Compound	Symmetry	System	Method	Remark	ΔE$_{f}$ [eV]
CdZn$_{5}$O$_{6}$	R3	neutral missing oxygen atom (VO) (site 3 of 4), 24-atom host supercell, chemical potentials taken from the elemental phases	SCAN	doubtful: it includes the strain energy of another functional's geometry	4.41
ordered Ge$_{0.3}$Si$_{0.7}$	R3m	neutral silicon on the germanium site (SiGe) (site 3 of 3), in the silicon-rich limit, using a cell of 30 atoms	GGA-PBE	-	0.00
ordered Sn$_{0.25}$Ge$_{0.75}$	R3m	neutral germanium self-interstitial (Ge$_{i}$), in the germanium-rich limit, using a cell of 28 atoms	GGA-PBEsol	-	2.50
TaNbN	P31m	neutral missing nitrogen atom (VN) (site 2 of 2), 27-atom host supercell, chemical potentials taken from the elemental phases	WC	doubtful: it includes the strain energy of another functional's geometry	4.38
CrSiTe3	-	neutral Cr-on-Si antisite in a sheet, 30-atom cell, from the pure elements	DFT-LDA	doubtful: it includes the strain energy of another functional's geometry	1.71
Bi$_{3}$SbTe$_{6}$	Cm	neutral tellurium self-interstitial (Te$_{i}$), 30-atom host supercell, chemical potentials taken from the elemental phases	LAK	doubtful: it includes the strain energy of another functional's geometry	2.65
NiMoP$_{2}$	P6$_{3}$/mmc	neutral molybdenum on the phosphorus site (MoP), 32-atom host supercell, chemical potentials taken from the elemental phases	DFT-LDA	doubtful: it includes the strain energy of another functional's geometry	3.60
Sn$_{3}$PtSe$_{8}$	P2/m	neutral lithium interstitial defect (Li$_{i}$), 24-atom host supercell, chemical potentials taken from the elemental phases	optB88-vdW	-	-1.50